(001)-oriented CoNi3Ge4 surface (Pm, monoclinic)
functional: r2SCAN meta-GGA
remark: on the second side of (001), next to Co and Ni
H2 dissociation barrier starting from the gas-phase molecule at the r2SCAN level: 0.08 eV
r2SCAN E_act for H2_ads dissociation: 0.22 eV
r²SCAN transition state energy for dissociative chemisorption of H2: 0.08 eV

Y2GeTe4 (R-3m, rhombohedral), element: Te
functional: r²SCAN+rVV10
surface tellurium vacancy formation energy: 3.63 eV

CsW2O6F (C2)
functional: r²SCAN+rVV10
volume: 15.8 Å³/atom

Mo2Re3O2N8H5 (Cm), carriers: electrons
functional: HSE06 hybrid DFT
remark: or more
effective mass m* of electrons along the axis of largest mass from the HSE06 hybrid functional: 50 m_0

AgBe2AlTe4 (Pmn21, orthorhombic)
functional: r²SCAN+rVV10
mass density: 5.27 g/cm3
cohesive energy per atom: 3.48 eV per atom

In3AlAs4 (R3m), (11-20) surface
functional: r2SCAN meta-GGA
E_surf: 0.60 J m⁻²

KAl(CN2)2 (P-4n2, tetragonal)
functional: r2SCAN meta-GGA
mass density: 1.69 g/cm3
energy relative to competing phases: 9 meV atom⁻¹
cohesive energy per atom: 5.44 eV per atom

Sr4Sb6O19 (I23, cubic)
functional: r²SCAN+rVV10
elastic shear modulus: 52 GPa
modulus of elasticity: 132 GPa

Mo3Ni20B6 (Fm-3m, cubic)
functional: r2SCAN meta-GGA
mass density: 8.90 g/cm3
energy relative to competing phases: 1 meV atom⁻¹
cohesive energy per atom: 5.30 eV per atom
density of states at the Fermi energy: 0.62 per eV per atom

Ta6NiOs (Pm-3, cubic)
functional: r2SCAN meta-GGA
bulk modulus B0: 237 GPa

Se2O5 (P21/c, monoclinic)
functional: r²SCAN+rVV10
ΔHf: -0.57 eV per atom
experiment: formation enthalpy -414.59 kJ/mol (298.15 K)

ordered In0.5Al0.5Cl2 (P212121, orthorhombic)
functional: r2SCAN meta-GGA
bulk modulus B0: 7 GPa

MnIr5 (P2/m, monoclinic)
functional: r2SCAN meta-GGA
bulk modulus B0: 313 GPa

Zn23SnTe24 (P-4m2), (113) surface
functional: r²SCAN+rVV10
E_surf: 0.38 J m⁻²

Sr2Ca4Zn2As2Se5 (R-3m, rhombohedral)
functional: r²SCAN+rVV10
volume: 25.1 Å³/atom

HgMo2Te4 (P-6m2, hexagonal)
functional: r²SCAN+rVV10
volume: 26.4 Å³/atom

InAl2Sb3 (Cmc21, orthorhombic), H_i center
functional: r²SCAN+rVV10, against HSE06's band edges
donor transition level below the conduction band minimum: 0.96 eV
acceptor level above the VBM: 0.39 eV
ionisation energy of the defect's deepest level with respect to the closer band edge: 0.39 eV
H⁺ interstitial formation energy at the valence band edge: 1.50 eV

KLa2CuMo4O16 (P1)
functional: HSE06 hybrid DFT
calculated bandgap energy: 2.81 eV

SrLaTiN3 (C2/c), neutral N vacancy
functional: r2SCAN meta-GGA
change in total cell magnetization due to one vacancy: 1 μB

Gd2MgBe2Si2O10 (P21/c, monoclinic)
functional: r2SCAN meta-GGA
remark: the magnetic order is undecided
max. atomic moment: 6.88 μB
μ0M: 0.00 T
energy gain of the FM state over the most stable alternative spin configuration: 0.0 meV per magnetic atom

(01-18)-oriented CuPt-ordered GaAs0.5P0.5 surface
functional: r2SCAN meta-GGA
E_surf: 0.80 J m⁻²

Hf3Os4Sn (Im-3m, cubic)
functional: r2SCAN meta-GGA
elastic shear modulus: 131 GPa
modulus of elasticity: 332 GPa

HfTa2C3 (P63/mcm, hexagonal)
functional: r2SCAN meta-GGA
mass density: 13.88 g/cm3
energy relative to competing phases: 48 meV atom⁻¹
cohesive energy per atom: 8.32 eV per atom
density of states at the Fermi energy: 0.43 per eV per atom

Al2O3 (P-1), (011) surface
functional: r2SCAN meta-GGA
VBM depth below vacuum: 7.27 eV